Compound  Symmetry  System  Theory  Remark  Result
monoclinic ZrO$_2$  -  substitutional N on the O site, on O bonded to 3 Zr at 2.09 Å on average, magnetization 1 μB per cell at charge +4 and 0 μB per cell at charge +3, not the lowest-energy form at charge +3  HISS  it has rearranged away from the named sites; one charge is never the lowest (negative U); the host also self-traps holes; such values missed their lab check  vertical emission energy for radiative hole capture at charge state +3 0.51 eV; vertical absorption energy for exciting a valence band electron to the defect at charge +4 4.30 eV
cubic diamond (C)  -  substitutional Pd impurity, spin-polarized, total moment 0 μB at charge state +2 and 1 μB at charge state +1  HISS  such values missed their lab check  vertical transition energy for radiative electron capture, initial charge state +2 4.59 eV; E$_{abs}$ for electron photoemission to the conduction band from q = +1 (vertical) 5.21 eV; vertical emission energy for radiative hole capture at charge state +1 0.81 eV; vertical absorption energy for exciting a valence band electron to the defect at charge +2 1.43 eV
tetragonal rutile SnO$_2$  -  substitutional Cd on the Sn site, total magnetic moment 3 μB for q = +1 and 2 μB for q = 0, metastable configuration at q = 0  HSE06 hybrid DFT  such energies were too low in their lab check  vertical transition energy for radiative electron capture, initial charge state +1 1.67 eV; vertical absorption energy for exciting a valence band electron to the defect at charge +1 1.19 eV
cubic Y$_2$O$_3$  -  substitutional Ca on the Y site, on Y bonded to 6 O at 2.28 Å on average, magnetization 1 μB per cell at charge 0 and 0 μB per cell at charge -1  r2SCAN meta-GGA  the same atoms are lower as another defect; depends on the cell's size; such energies were too low in their lab check  vertical transition energy for radiative electron capture, initial charge state 0 4.22 eV
wurtzite AlN  P63mc  Sr on Al's site, net spin 2 μB at charge +1 and 1 μB at charge 0  HSE06 hybrid DFT  such energies were too low in their lab check  vertical transition energy for radiative electron capture, initial charge state +1 4.16 eV; E$_{abs}$ for electron photoemission to the conduction band from q = 0 (vertical) 5.54 eV; vertical emission energy for radiative hole capture at charge state 0 0.05 eV; vertical absorption energy for exciting a valence band electron to the defect at charge +1 1.43 eV
ordered Hf$_{0.5}$Zr$_{0.5}$O$_2$  Pc  substitutional Sr on the Hf site, spin-polarized, total moment 2 μB at charge state +2 and 1 μB at charge state +1  r2SCAN meta-GGA  the same atoms are lower as another defect; such energies were too low in their lab check  vertical transition energy for radiative electron capture, initial charge state +2 3.41 eV
rutile TiO$_2$  P4$_2$/mnm  substitutional Ru on the Ti site, spin-polarized, total moment 1 μB at charge state -1 and 0 μB at charge state -2  DD-r²SCAN  depends on the cell's size; such values missed their lab check  vertical transition energy for radiative electron capture, initial charge state -1 0.20 eV; E$_{abs}$ for electron photoemission to the conduction band from q = -2 (vertical) 1.21 eV
MgO  Fm-3m  Ni on Mg's site, net spin 1 μB at charge +1 and 2 μB at charge 0  DD-r²SCAN  such values missed their lab check  vertical transition energy for radiative electron capture, initial charge state +1 5.51 eV; E$_{abs}$ for electron photoemission to the conduction band from q = 0 (vertical) 8.45 eV; vertical emission energy for radiative hole capture at charge state 0 0.17 eV; vertical absorption energy for exciting a valence band electron to the defect at charge +1 3.11 eV
β-Si$_3$N$_4$  -  complex formed by substitutional B on the Si site and Si on the N site, on N bonded to 3 Si at 1.73 Å on average, magnetization 0 μB per cell at charge 0 and 1 μB per cell at charge -1  HISS  the same atoms are lower as another defect; one charge is never the lowest (negative U); such values missed their lab check  vertical transition energy for radiative electron capture, initial charge state 0 0.18 eV; E$_{abs}$ for electron photoemission to the conduction band from q = -1 (vertical) 2.97 eV; vertical emission energy for radiative hole capture at charge state -1 3.66 eV; vertical absorption energy for exciting a valence band electron to the defect at charge 0 6.44 eV
α-Al2O3  R-3c  C on Al's site, net spin 1 μB at charge -2 and 2 μB at charge -3  r2SCAN meta-GGA  one charge is never the lowest (negative U); the spin is unsure; such energies were too low in their lab check  vertical transition energy for radiative electron capture, initial charge state -2 0.22 eV; E$_{abs}$ for electron photoemission to the conduction band from q = -3 (vertical) 3.42 eV; vertical emission energy for radiative hole capture at charge state -3 3.73 eV; vertical absorption energy for exciting a valence band electron to the defect at charge -2 6.93 eV
monoclinic HfO$_2$  -  complex formed by substitutional N on the O site and the O vacancy, first O site 3-coordinate by Hf, mean 2.08 Å, second O site 3-coordinate by Hf, mean 2.08 Å, spin-only moments 1 μB (charge +2) and 0 μB (charge +1), charge +1 in a higher-lying local minimum  HSE06 hybrid DFT  one charge is never the lowest (negative U); such energies were too low in their lab check  vertical transition energy for radiative electron capture, initial charge state +2 2.65 eV; E$_{abs}$ for electron photoemission to the conduction band from q = +1 (vertical) 5.05 eV
4H-SiC  -  complex formed by substitutional Ti on the Si site and the Si vacancy, at the h site of Si and the k site of Si, spin moment 2 μB in charge state -2 and 1 μB in charge state -3  HISS  such values missed their lab check  vertical transition energy for radiative electron capture, initial charge state -2 0.21 eV; E$_{abs}$ for electron photoemission to the conduction band from q = -3 (vertical) 1.16 eV; vertical emission energy for radiative hole capture at charge state -3 2.53 eV; vertical absorption energy for exciting a valence band electron to the defect at charge -2 3.47 eV
zinc-blende GaP  F-43m  Sn on P's site, net spin 1 μB at charge 0 and 0 μB at charge -1  HSE06 hybrid DFT  such energies were too low in their lab check  vertical transition energy for radiative electron capture, initial charge state 0 1.44 eV; E$_{abs}$ for electron photoemission to the conduction band from q = -1 (vertical) 1.91 eV; vertical emission energy for radiative hole capture at charge state -1 0.35 eV; vertical absorption energy for exciting a valence band electron to the defect at charge 0 0.82 eV
tetragonal SrTiO$_3$  I4/mcm  Ti vacancy, spin-polarized, total moment 1 μB at charge state -3 and 0 μB at charge state -4  HSE06 hybrid DFT  one charge is never the lowest (negative U); depends on the cell's size; may include a distortion of the host itself; such energies were too low in their lab check  vertical transition energy for radiative electron capture, initial charge state -3 1.03 eV; vertical absorption energy for exciting a valence band electron to the defect at charge -3 2.33 eV
zinc-blende ZnS  F-43m  substitutional Cr on the Zn site, spin-polarized, total moment 4 μB at charge state 0 and 5 μB at charge state -1  HISS  such values missed their lab check  vertical transition energy for radiative electron capture, initial charge state 0 0.54 eV; E$_{abs}$ for electron photoemission to the conduction band from q = -1 (vertical) 1.13 eV; vertical emission energy for radiative hole capture at charge state -1 2.79 eV; vertical absorption energy for exciting a valence band electron to the defect at charge 0 3.38 eV
A-La$_2$O$_3$  -  substitutional C on the O site, total magnetic moment 0 μB for q = +6 and 1 μB for q = +5, metastable configuration at q = +6  HISS  one charge is never the lowest (negative U); an unsure charge correction; such values missed their lab check  vertical transition energy for radiative electron capture, initial charge state +6 0.79 eV; E$_{abs}$ for electron photoemission to the conduction band from q = +5 (vertical) 4.91 eV
zinc-blende InP  F-43m  Mo on In's site, net spin 2 μB at charge +1 and 1 μB at charge 0  HSE06 hybrid DFT  such energies were too low in their lab check  vertical transition energy for radiative electron capture, initial charge state +1 0.21 eV; E$_{abs}$ for electron photoemission to the conduction band from q = 0 (vertical) 0.40 eV; vertical emission energy for radiative hole capture at charge state 0 0.95 eV; vertical absorption energy for exciting a valence band electron to the defect at charge +1 1.14 eV
InGaZnO4  P2/m  W on In's site next to interstitial O, with its cations ordered, on the In site with 6 O neighbours at a mean 2.19 Å, net spin 1 μB at charge +2 and 0 μB at charge +1, in a metastable form at charge +2  HISS  one charge is never the lowest (negative U); such values missed their lab check  vertical transition energy for radiative electron capture, initial charge state +2 1.15 eV; vertical absorption energy for exciting a valence band electron to the defect at charge +2 2.89 eV
CuAu-type In$_{0.5}$Ga$_{0.5}$As  -  substitutional Ag on the Ga site, spin-polarized, total moment 1 μB at charge state -1 and 0 μB at charge state -2  HISS  such values missed their lab check  vertical transition energy for radiative electron capture, initial charge state -1 0.29 eV; E$_{abs}$ for electron photoemission to the conduction band from q = -2 (vertical) 0.49 eV; vertical emission energy for radiative hole capture at charge state -2 0.45 eV; vertical absorption energy for exciting a valence band electron to the defect at charge -1 0.66 eV
ZB GaAs  -  complex formed by As on the Ga site and the Ga vacancy, spin-polarized, total moment 2 μB at charge state +1 and 1 μB at charge state 0  DD-r²SCAN  the same atoms are lower as another defect; the spin is unsure; such values missed their lab check  vertical transition energy for radiative electron capture, initial charge state +1 1.06 eV; vertical absorption energy for exciting a valence band electron to the defect at charge +1 0.29 eV
beta-Ga2O3  C2/m  F on O's site next to a vacancy of Ga, on the Ga site with 4 O neighbours at a mean 1.84 Å and the O site with 3 Ga neighbours at a mean 1.91 Å, net spin 3 μB at charge +1 and 2 μB at charge 0, in a metastable form at charge 0  DD-r²SCAN  the spin is unsure; the host also self-traps holes; such values missed their lab check  vertical emission energy for radiative hole capture at charge state 0 0.54 eV; vertical absorption energy for exciting a valence band electron to the defect at charge +1 3.36 eV
diamond cubic Si  -  complex formed by a substitutional Sn impurity and C at an interstitial site, spin-polarized, total moment 0 μB at charge state 0 and 1 μB at charge state -1  DD-r²SCAN  such values missed their lab check  vertical transition energy for radiative electron capture, initial charge state 0 0.07 eV; E$_{abs}$ for electron photoemission to the conduction band from q = -1 (vertical) 0.26 eV; vertical emission energy for radiative hole capture at charge state -1 0.89 eV; vertical absorption energy for exciting a valence band electron to the defect at charge 0 1.08 eV
zircon-type ZrSiO$_4$  -  substitutional N on the O site, spin-polarized, total moment 0 μB at charge state +1 and 1 μB at charge state 0  HISS  one charge is never the lowest (negative U); the same atoms are lower as another defect; a lower electronic state was found; such values missed their lab check  vertical transition energy for radiative electron capture, initial charge state +1 0.39 eV; vertical absorption energy for exciting a valence band electron to the defect at charge +1 7.03 eV
cubic BAs  -  substitutional Cu on the B site, spin-polarized, total moment 2 μB at charge state 0 and 1 μB at charge state -1  r2SCAN meta-GGA  the spin is unsure; such energies were too low in their lab check  vertical transition energy for radiative electron capture, initial charge state 0 0.99 eV; E$_{abs}$ for electron photoemission to the conduction band from q = -1 (vertical) 1.10 eV; vertical emission energy for radiative hole capture at charge state -1 0.28 eV; vertical absorption energy for exciting a valence band electron to the defect at charge 0 0.39 eV
Si2N2O  Cmc21  Sc on Si's site, net spin 1 μB at charge 0 and 0 μB at charge -1  HSE06 hybrid DFT  such energies were too low in their lab check  vertical transition energy for radiative electron capture, initial charge state 0 4.62 eV; vertical absorption energy for exciting a valence band electron to the defect at charge 0 1.98 eV
sphalerite ZnSe  -  substitutional Sn on the Zn site, spin-polarized, total moment 1 μB at charge state +1 and 0 μB at charge state 0  r2SCAN meta-GGA  such energies were too low in their lab check  vertical transition energy for radiative electron capture, initial charge state +1 0.37 eV; E$_{abs}$ for electron photoemission to the conduction band from q = 0 (vertical) 1.12 eV; vertical emission energy for radiative hole capture at charge state 0 0.76 eV; vertical absorption energy for exciting a valence band electron to the defect at charge +1 1.51 eV